Calculated properties

| crystal | space group | system | functional | remark | result |
|---|---|---|---|---|---|
| wurtzite AlN | P63mc | Cd on Al's site, charge 0, spin 1/2, about C3v symmetry | HSE06 | - | net spin on all the Al atoms 0.00 electrons; net spin on all the Cd atoms 0.05 electrons; net spin on all the N atoms 0.95 electrons |
| α-Al2O3 | R-3c, No. 167 | defect pair of substitutional C on the Al site and substitutional Si on the Al site (CAl–SiAl), charge state -1, total spin 1/2, approximate point group C1 | DD-PBE0 on HSE06 geometries | - | net spin on all the Al atoms 0.02 electrons; net spin on all the C atoms 0.72 electrons; net spin on all the O atoms 0.26 electrons; net spin on all the Si atoms 0.01 electrons |
| rutile SnO2 | P42/mnm, No. 136 | defect pair of substitutional Al on the Sn site and substitutional F on the O site (AlSn–FO), spin-1/2 center with charge +1, near-Cs symmetry | r²SCAN on HSE06 geometries | - | net spin on all the Al atoms -0.01 electrons; net spin on all the F atoms 0.00 electrons; net spin on all the O atoms 1.03 electrons; net spin on all the Sn atoms -0.02 electrons |
| hafnium zirconium oxide HfZrO4 | Pc, No. 7 | defect pair of substitutional Al on the Hf site and substitutional Ga on the Hf site (AlHf–GaHf), spin-1/2 center of approximate C1 symmetry in the -1 charge state, polar o-phase, Hf and Zr ordered on alternate (001) planes | r²SCAN on HSE06 geometries | this charge is never the stable one | net spin on all the Al atoms -0.01 electrons; net spin on all the Ga atoms 0.00 electrons; net spin on all the Hf atoms 0.00 electrons; net spin on all the O atoms 1.02 electrons; net spin on all the Zr atoms -0.01 electrons |